Simulation summary

r2SCAN gives BiGeTe2 (space group R-3m) (remark: without LO-TO splitting) a highest Γ-point phonon frequency of 142 cm⁻¹.
LDA predicts that FeInLa2O6 (space group R-3) (remark: not the ground state; doubtful) has an orientationally averaged effective hole mass (harmonic average) of 1.040 m_0.
PBEsol gives Sn3PbSe4 (space group Cmmm) a bulk modulus B_0 of 55 GPa.
r²SCAN+rVV10 gives Ti4STe7 (space group P3m1) (on the lattice of Mo4STe7) a DOS within ~0.4 eV of E_F of 0.624 states/eV per atom.
HSE06 gives Mo3Fe3Ge2 (space group R32) (remark: doubtful) a mixing energy relative to Fe3Ge and Mo3Ge in the Pm-3n structure of 269.8 meV atom⁻¹.
mBEEF predicts that HfLu2MgO6 (space group R3) has a heat of formation of -3.6 eV atom⁻¹.
r2SCAN gives Ga3NPSb (space group P3m1) (remark: without LO-TO splitting) a highest Γ-point phonon frequency of 578 cm⁻¹.
v2-sregTM predicts that Ta2WNbC2 (space group Pm) has a DOS within ~0.2 eV of E_F of 0.363 states/eV per atom.
PBEsol gives Pb2MgSe3 (space group P-3m1) (-1.2% biaxial strain in the (0001) plane) an a-axis length of 4.107 angstrom, a lattice parameter c of 10.43 angstrom, a density of 7.359 g/cc, an average distance from each atom to its closest neighbor of 2.895 angstrom, a shortest bond length from Mg to its first coordination sphere of 2.780 angstrom and a largest Mg–ligand distance in the first coordination shell of 2.780 angstrom.
PBEsol gives InSc2YN4 (space group R3m) a single-crystal elastic constant C33 of 367.2 GPa, a single-crystal elastic constant C44 of 101.1 GPa, a Hill-averaged Poisson ratio of 0.245, a longitudinal wave velocity of the polycrystalline aggregate of 7.672 km/s, a S-wave velocity of the polycrystalline material of 4.457 km/s and a θ_D from elastic constants of 638.5 K.
SCAN+rVV10 gives InCsCl3 (space group Fm-3m) a mean atomic volume of 32 Å³ per atom.
r2SCAN predicts that HgHfCl6 (space group R-3) (+3% uniaxial strain along [0001]) has a mean atomic volume of 26 Å³ per atom.